Calculated properties

formula  case  functional  remark  result
W at the coincidence boundary between Ru (0001) and trigonal α-quartz SiO2 (0001) terminated by O  A = 0.82 nm² per solute, coincidence lattice of 13:4 surface meshes, azimuthal rotation 13.9°, SiO2 strained by -0.9% and -0.9%  RPBE  not checked against measurements; an idealized interface, with no sites tried inside the SiO2  energy change on moving the solute from a substitutional site in bulk Ru to the most stable segregation site -1.16 eV
Al at the [1-100](11-22) STGB in hcp Ru (tilt axis [1-100], boundary plane (11-22))  1 solute atom per 0.95 nm²  DFT-r2SCAN  this method missed its lab check  energy change on moving the solute from a substitutional site in bulk Ru to the most stable segregation site -0.31 eV
Ta at the coincidence interface of Ru(0001) with Ta-terminated WC-type TaN(0001)  A = 1.01 nm² per solute, coincidence lattice of 16:13 surface meshes, azimuthal rotation 13.9°, TaN strained by 2.2% and 2.2%  DFT-PBEsol  not checked against measurements; an idealized interface, with no sites tried inside the TaN  energy change on moving the solute from a substitutional site in bulk Ru to the most stable segregation site -0.21 eV
cobalt at the coincidence-lattice interface of ruthenium (0001) with the nitrogen-terminated (111) face of TiN  solute on an Ru site 0.8 Å from the interface, one per 1.01 nm², 16:13 cell match, 13.9° rotation, TiN strain 0.3% and 0.3%  DFT-r2SCAN  not checked against measurements; an idealized interface, with no sites tried inside the TiN  E_seg relative to a substitutional site in bulk Ru (negative if bound) -0.58 eV
Zn at the coincidence interface of Ru(0001) with Al-terminated α-Al2O3(0001)  solute on an Ru site 1.0 Å from the interface, one per 0.76 nm², 3:1 cell match, 30° rotation, Al2O3 strain -1.6% and -1.6%  DFT-r2SCAN  not checked against measurements; an idealized interface, with no sites tried inside the Al2O3; the cell's two interfaces act on each other across the thin layer  E_seg relative to a substitutional site in bulk Ru (negative if bound) -0.84 eV
Ti at the coincidence interface of Ru(0001) with Ti(0001)  one solute atom per 1.01 nm², with Ti strained 2.2% and 2.2% to fit a 16:13 surface-cell match at 13.9° rotation  DFT-PBEsol  not checked against measurements; an idealized interface, with no sites tried inside the Ti  energy change on moving the solute from a substitutional site in bulk Ru to the most stable segregation site -0.27 eV
Al at the Ru(0001)/β-Si3N4(0001) coincidence interface  A = 1.58 nm² per solute, coincidence lattice of 25:3 surface meshes, azimuthal rotation 30°, Si3N4 strained by 2.6% and 2.6%  DFT-PBEsol  not checked against measurements; an idealized interface, with no sites tried inside the Si3N4  energy change on moving the solute from a substitutional site in bulk Ru to the most stable segregation site -0.93 eV